| crystal | space group | method | E<sub>g</sub>^dir − E<sub>g</sub> (DD-r2SCANH) [eV] |
|---|---|---|---|
| CsCu<sub>3</sub>Se<sub>2</sub> (cesium copper selenide) | R-3m, #166 | DD-r2SCANH with spin-orbit coupling | 0.00 |